Simulation summary

| crystal | symmetry | theory | remark | net spin moment [μ_B/atom] |
|---|---|---|---|---|
| Ga₂Ge₂Se₅ | Pna2₁ | r2SCAN | - | 0.00 |
| Y₁₀Ga₃Bi₃ | P6̄2m | r2SCAN | the magnetic order is undecided | 0.06 |